Computed values

Al<sub>8</sub>As<sub>3</sub>Sb<sub>5</sub> (space group #160), R3m ordered phase, 12% dissimilar pairs | r2SCAN | energy relative to the R3m order with 25% unlike pairs: -0.963 meV/atom
Co-Ag compound CoAg<sub>5</sub> (space group #65) | HSE06 (remark: not the ground state; doubtful: it includes the strain energy of another functional's geometry) | formation energy: 0.06 eV per atom